DFT results

compound & space group & case & method & result \\
\hline
rhombohedral Ga₃InO₆ & R32, no. 155 & - & GFN1-xTB (tight binding) & energy per atom referenced to the R3 atomic arrangement 10.85 meV per atom \\
WMoN2 & P3m1 & +2% biaxial strain in the (0001) plane & rSCAN & DOS near EF (about ±0.4 eV) 0.382 states/eV per atom \\